Calculated properties

r2SCAN+rVV10 run on In2Zr2Si3Te [Pmmm] finished: magnetic moment per atom = 0.00 Bohr magnetons per atom
r²SCAN run on SnRu3Sc3YCs [I-4m2] finished: V/N = 23.8 Å3/atom